ordered W0.5Mo0.5N (P-3m1, trigonal) (+0.5% biaxial strain parallel to (0001)) was studied in rSCAN, where its density of states N(E) averaged over approximately EF ± 0.2 eV equals 0.423 states/eV per atom and its Fermi velocity averaged over the Fermi surface equals 7.574 10⁵ m/s.
Within DFT (r2SCAN), BaPd2P2 (P4/mmm) (remark: doubtful) is found to have a density of states N(E) averaged over approximately EF ± 0.2 eV of 0.238 states/eV per atom.
NbW2PdSi5 (Cm, monoclinic) was studied in rev-vdW-DF2, where its density of states N(E) averaged over approximately EF ± 0.2 eV equals 0.433 states/eV per atom.
Within DFT (PBEsol), TiCoSi (P-62m, hexagonal) is found to have a density of states N(E) averaged over approximately EF ± 0.2 eV of 0.717 states/eV per atom.